Computed values

amorphous sp²-bonded BN, reaction B-N + HBr → B-Br + H-N of one molecule with one B-N bond, at one 1.48 Å bond picked as typical, with the attacked B bonded to 3 N, and the leaving N to 3 B at angles of 105° and 108° to the bond, at the transition state; r2SCAN+rVV10 (remark: the glass is a bond-switching model; the highest of 3 saddles); net charge on the attacked B by Bader partitioning 1.94 e; Bader effective charge of the departing N atom -1.96 e; QTAIM charge of the molecule's Br atom -0.49 e; Bader effective charge of the H atom that undergoes transfer 0.44 e